Computed values

| formula | functional | remark | E$_{b}$ at the lowest-energy site, relative to the free atom (positive = bound) [eV] | most favourable site energy per V atom relative to bulk V [eV] | relative energy of the deepest site (zero: adatom on pristine sheet) [eV] |
|---|---|---|---|---|---|
| one vanadium atom on an unsupported 1T-TiS$_{2}$ monolayer with two sulfur vacancies, one on each side, at the closest possible distance | r²SCAN+rVV10 | this method missed its lab check; the empty opening is metastable; a lower state that displaces an atom of the sheet isn't counted | 4.36 | 0.55 | 0.34 |